Computed values

Ga2In2SSe3 (space group Cm, no. 8), sheet, 2 ML by r2SCAN+D3(BJ) → electron effective mass m* 0.17 m₀
VBrCl (space group Cm, no. 8) by PBE+D3(BJ) → unit-cell edge length a 6.046 Å, b lattice parameter 3.676 Å, cell length c 6.009 Å
ordered GeS0.5Te0.5(010) slab (space group Cm, no. 8), slab thickness = 6.0 Å by HSE06@PBE → valence band maximum below the vacuum level 5.29 eV
monoclinic ZrO2 (space group P21/c), neutral Zr vacancy, 24-atom cell by GGA-PBE → total magnetization of the cell 2 μ_B, highest spin moment of any atom 0.433 μ_B
SnZnMgO4 (space group Imma, no. 74) by AM05 → ΔH_f -1.91 eV atom⁻¹
TiS2 (space group P-3m1), sheet, 3 layers by DFT-LDA (remark: doubtful) → density of electronic states g(E) within roughly 0.2 eV on either side of the Fermi level 0.176 states/eV per atom
PdTiSi2 (space group P21/m, no. 11), Nb-on-Ti substitution, 25% Nb substitution by GGA-PBEsol → unit-cell edge length a 4.861 Å, b lattice parameter 3.497 Å, cell length c 6.949 Å, average of the 7 shortest interatomic distances from the doping site 2.644 Å, volumetric strain based on volume per atom 0.402 %
GaInNAs (space group P3m1, no. 156), Sn-on-As substitution (4-fold site), substituted fraction x = 1/8 by LAK → density of electronic states g(E) within roughly 0.4 eV on either side of the Fermi level 0.108 states/eV per atom